Calculated properties

crystal & space group & system & functional & result & experiment \\
\hline
Sn3SiSe8 & Immm & - & MACE-MPA-0 (machine-learned potential) & frequency of the lowest Γ-point optical mode (negative values denote imaginary frequencies) -120.0 cm-1 & - \\
ZnSiN$_2$ & P3m1, #156 & +2.4% biaxial strain in the (0001) plane & DFT (PBEsol) & frequency of the lowest Γ-point optical mode (negative values denote imaginary frequencies) 165.0 cm-1 & - \\
ScTaS$_2$ & P-6m2, #187 & - & PET-OMAD-S (machine-learned potential) & frequency of the lowest Γ-point optical mode (negative values denote imaginary frequencies) -43.64 cm-1 & - \\
ordered In$_{0.5}$Ga$_{0.5}$Se & R3m, #160 & - & rVV10 & frequency of the lowest Γ-point optical mode (negative values denote imaginary frequencies) 45.15 cm-1 & - \\
CrLiCsO$_4$ & F-43m, #216 & -3% biaxial strain in the (111) plane & DFT (PBE) & frequency of the lowest Γ-point optical mode (negative values denote imaginary frequencies) -81.53 cm-1 & - \\
anatase HfO$_2$ & I4$_1$/amd, #141 & -2% biaxial strain in the (001) plane & DFT (PBE) & frequency of the lowest Γ-point optical mode (negative values denote imaginary frequencies) 111.5 cm-1; direction-averaged optical dielectric constant 4.064 & unstrained HfO2 (phase not stated): electronic permittivity 4 (from refractive index squared) \\
ordered Cd$_{0.5}$Zn$_{0.5}$O & P3m1, #156 & +1.5% biaxial strain in the (0001) plane, other dimensions held & DFT (PBE) & frequency of the lowest Γ-point optical mode (negative values denote imaginary frequencies) 72.00 cm-1 & - \\
ordered W$_{0.5}$Mo$_{0.5}$Se$_2$ & - & 2D sheet & Stillinger-Weber (force field) & frequency of the lowest Γ-point optical mode (negative values denote imaginary frequencies) 121.6 cm-1 & - \\
CdZnTe2 & P3m1 & at 1.5 GPa & DFT (PBEsol) & frequency of the lowest Γ-point optical mode (negative values denote imaginary frequencies) 29.24 cm-1 & - \\
Sn2SbTaO6 & Pmm2 & - & SevenNet-0 (machine-learned potential) & frequency of the lowest Γ-point optical mode (negative values denote imaginary frequencies) -215.3 cm-1 & - \\
Au$_3$Y & Pm-3m, #221 & - & PET-OMat-S (machine-learned potential) & frequency of the lowest Γ-point optical mode (negative values denote imaginary frequencies) 55.75 cm-1 & - \\
Al3In & I4/mmm & -1% biaxial strain in the (001) plane & PET-OMat-S (machine-learned potential) & frequency of the lowest Γ-point optical mode (negative values denote imaginary frequencies) 112.5 cm-1 & - \\
NbSnSr$_2$O$_6$ & P4/mmm, #123 & - & SevenNet-0 (machine-learned potential) & frequency of the lowest Γ-point optical mode (negative values denote imaginary frequencies) 36.71 cm-1 & - \\
ordered In$_{0.5}$Ga$_{0.25}$Al$_{0.25}$Sb & P3m1, #156 & -2.4% biaxial strain in the (0001) plane & DFT (PBEsol) & frequency of the lowest Γ-point optical mode (negative values denote imaginary frequencies) 24.50 cm-1 & - \\
ZrO$_2$ & I4$_1$/amd, #141 & on the lattice of TiO2 & SevenNet-0 (machine-learned potential) & frequency of the lowest Γ-point optical mode (negative values denote imaginary frequencies) -199.7 cm-1 & - \\
β-SiC & - & +2% uniaxial strain along [001], other dimensions held & GFN1-xTB (tight binding) & frequency of the lowest Γ-point optical mode (negative values denote imaginary frequencies) 664.9 cm-1 & - \\